Simulation summary

compound	space group	functional	result
TiSiC$_2$	P6$_3$mc	PET-OMAD-S (machine-learned potential)	elastic constant C44 49.82 GPa; Poisson's ratio (Hill average) 0.309; longitudinal speed of sound in a polycrystal 8.926 km/s; transverse speed of sound in a polycrystal 4.692 km/s; elastic Debye temperature 689.4 K
Ni$_2$NCl	P3m1	DFT-PBEsol	volume 12.8 Å³/atom